Calculated properties

Hf4Ru3Ir [I4/mmm], (100) surface, 4.6 Å film / PET-OMAD-S (machine-learned potential) / surface energy per unit area: 1.98 J/m²
La3AuAg3 [Imm2], (010) surface, 9.4 Å film / HSE03 (remark: doubtful: it includes the strain energy of another functional's geometry) / surface energy per unit area: 0.89 J/m²
MoB-type tungsten monoboride (100) surface, 7.8 Å thick layer / SG4 (remark: doubtful: it includes the strain energy of another functional's geometry) / surface energy per unit area: 4.14 J/m²
Zr2TiN (11-20) surface [P63/mmc, no. 194], 6.3 Å thick layer / PET-OMat-S (machine-learned potential) / surface energy per unit area: 1.73 J/m²
TiTaMo3 [Fmm2], (010) surface, 9.1 Å film / vdW-DF (remark: doubtful: it includes the strain energy of another functional's geometry) / surface energy per unit area: 2.40 J/m²
Ti2Ni2AlBi [I-42d], (110) surface, 10.3 Å film / DFT (PBEsol) / surface energy per unit area: 1.87 J/m²
CdHg2SSe2 (100) surface [Cmc21, no. 36], 6.4 Å thick layer / PET-OMAD-S (machine-learned potential) / surface energy per unit area: 0.19 J/m²
B2NP (100) surface [Pmn21, no. 31], 12.9 Å thick layer / PET-MAD-S 1.6 (machine-learned potential) / surface energy per unit area: 0.08 J/m²
FePt3Ga (100) surface [C2/c, no. 15], 4.4 Å thick layer / HSE06 hybrid DFT (remark: doubtful: it includes the strain energy of another functional's geometry) / surface energy per unit area: 1.46 J/m²
orthorhombic TlO4Cl [Pnma], (010) surface, 8.6 Å film / DFT (PBEsol) / surface energy per unit area: 0.12 J/m²
NaAuI3 (010) surface [C2/m, no. 12], 8.1 Å thick layer / HSE06 hybrid DFT / surface energy per unit area: 0.03 J/m²
Sc4CP2 (010) surface [Pbam, no. 55], 10.3 Å thick layer / r2SCAN meta-GGA / surface energy per unit area: 1.70 J/m²